B3N2P in I-4m2, tetragonal was studied in PBEsol, where its elastic constant C33 equals 567.3 GPa, its elastic constant C44 equals 294.9 GPa, its Poisson's ratio (Hill average) equals 0.146, its Vickers hardness (empirical estimate) equals 38.34 GPa, its longitudinal speed of sound in a polycrystal equals 13.57 km/s and its transverse speed of sound in a polycrystal equals 8.733 km/s.

Within PBEsol, NaInSe2 in R-3m, rhombohedral ((0001) biaxial strain, ε = -3.6%) is found to have an elastic constant C33 of 76.00 GPa, an elastic constant C44 of 24.43 GPa, an energy relative to the unstrained cell of 22.71 meV/atom, a mean in-plane stress, positive in tension of -4.261 GPa, a Poisson's ratio (Hill average) of 0.269 and a longitudinal speed of sound in a polycrystal of 4.107 km/s.